Q: What does r²SCAN+rVV10 give for PbLu<sub>2</sub>Se<sub>4</sub> (I-4m2)?
A: The total magnetic moment per atom is 0.00 μB/atom.

Q: What does DFT (r2SCAN) give for ScGa<sub>4</sub> (Imma)?
A: The total magnetic moment per atom is 0.00 μB/atom.